Computed values

| compound | theory | remark | result |
|---|---|---|---|
| bcc Cr (100)/tetragonal Ag2BaGeS4 (001) | r2SCAN+rVV10 | this method failed a lab check: work of separation | separation work 1.98 J/m² |
| rhombohedral Sr2NBr (0001)/hexagonal MoTe2 (0001) | r2SCAN+rVV10 | - | separation work 0.165 J/m²; shortest interatomic distance across the interface 3.74 Å; interface dipole -0.141 eV |
| trigonal SrMg2N2 (0001)/PuBr3-type DyCl3 (001), fit 2 | r2SCAN+rVV10 | - | separation work 0.241 J/m²; shortest interatomic distance across the interface 2.75 Å; interface dipole -0.718 eV |
| P63/mmc MoS2(0001) on R-3m Ba3P2O8(0001) | r2SCAN+rVV10 | - | separation work 0.328 J/m²; shortest interatomic distance across the interface 3.53 Å; interface dipole 0.474 eV |
| trigonal Cs2PtC2 (10-10)/B3 BeTe (110) | r2SCAN+rVV10 | - | separation work 0.230 J/m²; shortest interatomic distance across the interface 3.85 Å; interface dipole -1.49 eV |
| P63/mmc MoSe2(0001) on P-4m2 AlInAs2(112) [zincblende (110)] | r2SCAN+rVV10 | - | separation work 0.262 J/m²; shortest interatomic distance across the interface 3.47 Å; interface dipole 0.0239 eV |
| hexagonal Zr (10-10)/InSe (0001) (P63/mmc) | r2SCAN+rVV10 | this method failed a lab check: work of separation | separation work 2.51 J/m² |
| monoclinic CoGe (100)/cubic TiN (100) | r2SCAN+rVV10 | - | separation work 1.94 J/m²; shortest interatomic distance across the interface 1.86 Å; interfacial contact potential 1.92 eV |
| hexagonal MoSe2 (0001)/cubic CsCl (110) | r2SCAN+rVV10 | - | separation work 0.272 J/m²; shortest interatomic distance across the interface 3.70 Å; interface dipole 0.472 eV |
| Pm-3m Ca3SnO(100) on P42/ncm AuBr(001) | r2SCAN+rVV10 | - | separation work 1.75 J/m²; shortest interatomic distance across the interface 2.80 Å; interface dipole -3.68 eV |
| orthorhombic NdRhO3 (001)/rhombohedral Ba2NF (10-14) | r2SCAN+rVV10 | - | separation work 1.37 J/m²; shortest interatomic distance across the interface 1.94 Å; interface dipole 2.14 eV |
| hexagonal Sr (10-11)/cubic KZnF3 (100) | r2SCAN+rVV10 | this method failed a lab check: work of separation | separation work 0.437 J/m² |
| rhombohedral Ba3Nb2O8 (0001)/hexagonal MoSe2 (0001) | r2SCAN+rVV10 | - | separation work 0.326 J/m²; shortest interatomic distance across the interface 3.59 Å; interface dipole -0.491 eV |
| cubic GeTe (100)/rhombohedral LiRhO2 (10-14) | r2SCAN+rVV10 | - | separation work 1.42 J/m²; shortest interatomic distance across the interface 1.93 Å; interface dipole 0.102 eV |
| P21/m HfSe3(001) on F-43m GaN(110) | r2SCAN+rVV10 | - | separation work 0.382 J/m²; shortest interatomic distance across the interface 2.98 Å; interface dipole -0.707 eV |
| face-centered cubic Au (100)/hexagonal NbAu2 (11-20) | r2SCAN+rVV10 | - | separation work 3.05 J/m²; shortest interatomic distance across the interface 2.64 Å; interfacial contact potential 0.0214 eV |